LAK run on Pd3In (Fmmm) finished: atomic volume = 17.4 Å³ per atom
MS-B86bl run on GaAl2N3 (Cc, #9) (remark: doubtful: it includes the strain energy of another functional's geometry) finished: ΔEf = -1.00 eV/atom
r²SCAN+rVV10 run on ordered CdS0.8Te0.2(100) (I-4m2, #119), 6.3 Å film finished: valence band maximum below the vacuum level = 5.43 eV
PBEsol run on GdCr2Si2(100) (I4/mmm, #139), 7.6 Å film (remark: doubtful) finished: average DOS within approximately ±0.2 eV of the Fermi level = 0.856 states/eV per atom, near-EF spin polarization = -9.32 %, maximum local spin moment = 7.082 Bohr magnetons
LDA run on MgZr6Bi2(10-10) (P-62m, #189), 13.5 Å film finished: vacuum work function = 3.33 eV
r²SCAN run on Sr2TiTaO6 (Fm-3m, #225), Rb substituting for Sr, 1 in 8 finished: lattice parameter along the a axis = 7.951 Å, mean dopant–neighbour distance over the 12 closest atoms = 2.882 Å, ΔV_atom/V_atom = 0.047 %
BLYP run on Ag2Cr3TaS8 (P2/m, #10), neutral Cr vacancy (site 1 of 2), 28-atom cell, from the pure elements (remark: not the ground state; doubtful: it includes the strain energy of another functional's geometry) finished: formation energy E_f = 3.10 eV
TASK run on rhombohedral HoOF finished: maximum local spin moment = 3.870 Bohr magnetons